Be/Sn co-substituted wurtzite AlN with cation-site fractions of 4.17% Be and 4.17% Sn, fully relaxed Al44Be2Sn2N48 supercell, one special quasi-random structure
functional: DFT (PBEsol)
remark: not checked against measurements
lattice constant a: 3.118 Å
lattice constant c: 4.994 Å

gas-phase reaction Hf(NMe2)4(thf) → Hf(NMe2)4 + THF, thf: tetrahydrofuran
functional: ωB97M(2)//PBE0-D3(BJ)
remark: not checked against measurements
bond dissociation enthalpy at 298 K: 55.0 kJ/mol

the gas-phase reaction Hf(CH3O)3Cp + B(OH)(OSiH3)2 → Hf(OB(OSiH3)2)(CH3O)2Cp + CH3OH, second reactant: a molecular model of boron's hydroxyl; surface modeled: silica
functional: transition-state theory with Eckart tunneling on ωB97M-V//ωB97X-D3(BJ)
remark: not checked against measurements; overstated, as the saddle lies below the reactants
log10 of the reaction probability per collision (100 °C, high-pressure limit): -5.3
log10 of the reaction probability per collision (200 °C, high-pressure limit): -5.9
log10 of the reaction probability per collision (300 °C, high-pressure limit): -6.3
log10 of the reaction probability per collision (400 °C, high-pressure limit): -6.5

zero-bias MIM junction of FE Hf0.5Zr0.5O2(111) (Pca2_1) with Ru(0001) on both sides, hcp ruthenium strained onto a cation-ordered film of 6 cation planes, sharp-interface monodomain model, P relative to the cubic CaF₂-type structure, 1/2 fluorine atom inserted per terminal cation at the upper interface, polarized from top to bottom
functional: r2SCAN+rVV10
remark: not checked against measurements
out-of-plane polarization in the film's middle as a share of the bulk's: 109 %